formula & space group & system & functional & remark & result \\
\hline
rhombohedral LuScO3 (lutetium scandate) & #160 & +1.5% uniaxial strain along [0001] & PW91 & - & theoretical band gap 2.87 eV \\
cubic As4Hf3 & #220 & - & r²SCAN & - & density of states within about 0.4 eV of the Fermi level 0.148 states/eV per atom \\
trigonal Bi3GeSbTe7 & #156 & +1.2% biaxial strain in the (0001) plane & rev-vdW-DF2 & doubtful: the gap is so narrow that the bands may be inverted & electron effective mass 0.11 electron masses \\
orthorhombic HfSiTa & #38 & -1.5% uniaxial strain along [010] & GGA-PBEsol & - & density of states within about 0.2 eV of the Fermi level 0.690 states/eV per atom \\